Calculated properties

BaTiO2S in Pmm2, (010) in-plane biaxial strain of -2.4%
functional: GW (G0W0@LDA)
calculated minimum direct band gap: 3.191 eV

FePt2Mn in Pmmm
functional: LDA
remark: not the ground state
magnetization M: 1.79 μ_B/atom